1. La<sub>5</sub>O<sub>2</sub>NS<sub>4</sub> (space group C2/m): DFT (r2SCAN) rms displacement at 298 K (N, a) 0.083 Å, rms displacement at 298 K (N, b) 0.091 Å, rms displacement at 298 K (N, c) 0.088 Å, rms displacement at 298 K (S, a) 0.088 Å, rms displacement at 298 K (S, b) 0.089 Å, rms displacement at 298 K (S, c) 0.094 Å
2. BaSrGeO<sub>4</sub> (space group P2<sub>1</sub>2<sub>1</sub>2<sub>1</sub>): DFT (r2SCAN) rms displacement at 298 K (Ge, a) 0.071 Å, rms displacement at 298 K (Ge, b) 0.071 Å, rms displacement at 298 K (Ge, c) 0.070 Å, rms displacement at 298 K (O, a) 0.113 Å, rms displacement at 298 K (O, b) 0.109 Å, rms displacement at 298 K (O, c) 0.116 Å
3. Na4FeO3 (space group Cc): r²SCAN+U rms displacement at 298 K (O, a) 0.107 Å, rms displacement at 298 K (O, b) 0.102 Å, rms displacement at 298 K (O, c) 0.119 Å
4. ordered Hf<sub>0.875</sub>Ti<sub>0.125</sub>O<sub>2</sub> (space group P-1): DFT (r2SCAN) rms displacement at 298 K (O, a) 0.068 Å, rms displacement at 298 K (O, b) 0.069 Å, rms displacement at 298 K (O, c) 0.075 Å
5. Ba(SCN)Cl (space group P21/m): DFT (r2SCAN) rms displacement at 298 K (N, a) 0.120 Å, rms displacement at 298 K (N, b) 0.153 Å, rms displacement at 298 K (N, c) 0.174 Å, rms displacement at 298 K (S, a) 0.120 Å, rms displacement at 298 K (S, b) 0.161 Å, rms displacement at 298 K (S, c) 0.141 Å
6. Ba-Al-Sn compound Ba<sub>3</sub>Al<sub>2</sub>Sn<sub>2</sub> (space group Immm): DFT (r2SCAN) rms displacement at 298 K (Sn, a) 0.093 Å, rms displacement at 298 K (Sn, b) 0.119 Å, rms displacement at 298 K (Sn, c) 0.107 Å
7. rubidium holmium oxide (RbHoO<sub>2</sub>) (space group R-3m): DFT (r2SCAN) rms displacement at 298 K (Rb, c) 0.100 Å, rms displacement at 298 K (Rb, perpendicular to c) 0.106 Å, rms displacement at 298 K (Ho, c) 0.074 Å, rms displacement at 298 K (Ho, perpendicular to c) 0.061 Å, rms displacement at 298 K (O, c) 0.083 Å, rms displacement at 298 K (O, perpendicular to c) 0.078 Å
8. BaCdSbF (space group P4/nmm): r²SCAN+rVV10 rms displacement at 298 K (F, c) 0.125 Å, rms displacement at 298 K (F, perpendicular to c) 0.116 Å
9. barium zinc silicide (BaZn<sub>2</sub>Si<sub>2</sub>) (space group I4/mmm): DFT (r2SCAN) rms displacement at 298 K (Ba, c) 0.100 Å, rms displacement at 298 K (Ba, perpendicular to c) 0.080 Å, rms displacement at 298 K (Zn, c) 0.093 Å, rms displacement at 298 K (Zn, perpendicular to c) 0.106 Å, rms displacement at 298 K (Si, c) 0.079 Å, rms displacement at 298 K (Si, perpendicular to c) 0.089 Å
10. AgIn<sub>5</sub>Se<sub>4</sub>S<sub>4</sub> (space group P-42m): r²SCAN+rVV10 rms displacement at 298 K (S, c) 0.121 Å, rms displacement at 298 K (S, perpendicular to c) 0.117 Å
11. Ca5Te4Se (space group Immm): r²SCAN+rVV10 rms displacement at 298 K (Se, a) 0.096 Å, rms displacement at 298 K (Se, b) 0.108 Å, rms displacement at 298 K (Se, c) 0.098 Å
12. Rb<sub>2</sub>(H<sub>3</sub>PO<sub>4</sub>)(SeO<sub>4</sub>) (space group Pc): DFT (r2SCAN) rms displacement at 298 K (P, a) 0.146 Å, rms displacement at 298 K (P, b) 0.128 Å, rms displacement at 298 K (P, c) 0.141 Å, rms displacement at 298 K (Se, a) 0.137 Å, rms displacement at 298 K (Se, b) 0.120 Å, rms displacement at 298 K (Se, c) 0.136 Å
13. magnesium zinc molybdenum nitride (Mg<sub>2</sub>ZnMoN<sub>4</sub>) (space group I-42m): DFT (r2SCAN) rms displacement at 298 K (N, c) 0.076 Å, rms displacement at 298 K (N, perpendicular to c) 0.073 Å
14. lithium ruthenium oxide (Li<sub>3</sub>RuO<sub>4</sub>) (space group P2/c): DFT (r2SCAN) rms displacement at 298 K (Li, a) 0.125 Å, rms displacement at 298 K (Li, b) 0.119 Å, rms displacement at 298 K (Li, c) 0.129 Å, rms displacement at 298 K (Ru, a) 0.063 Å, rms displacement at 298 K (Ru, b) 0.059 Å, rms displacement at 298 K (Ru, c) 0.057 Å
15. Sr<sub>2</sub>CuCrO<sub>3</sub>S (space group P4/nmm): DFT (r2SCAN) rms displacement at 298 K (Sr, c) 0.074 Å, rms displacement at 298 K (Sr, perpendicular to c) 0.078 Å, rms displacement at 298 K (Cu, c) 0.124 Å, rms displacement at 298 K (Cu, perpendicular to c) 0.135 Å, rms displacement at 298 K (Cr, c) 0.071 Å, rms displacement at 298 K (Cr, perpendicular to c) 0.055 Å
16. Sr2CaTeO6 (space group P21/c): DFT (r2SCAN) rms displacement at 298 K (Sr, a) 0.086 Å, rms displacement at 298 K (Sr, b) 0.088 Å, rms displacement at 298 K (Sr, c) 0.086 Å, rms displacement at 298 K (Ca, a) 0.070 Å, rms displacement at 298 K (Ca, b) 0.070 Å, rms displacement at 298 K (Ca, c) 0.071 Å